(10-11) Pd$_2$Sn$_3$ surface in P6$_3$/mmc, No. 194 by DFT (r2SCAN) → surface energy 0.88 J/m2
(010) W$_{24}$N$_{47}$Br surface in P1, No. 1 by DFT (r2SCAN) (remark: may be polar) → surface energy 1.45 J/m2